Computed values

When Sr₂NiCu (R3m, No. 160) is calculated with WC (remark: doubtful: it includes the strain energy of another functional's geometry), the formation energy is 0.0 eV atom⁻¹.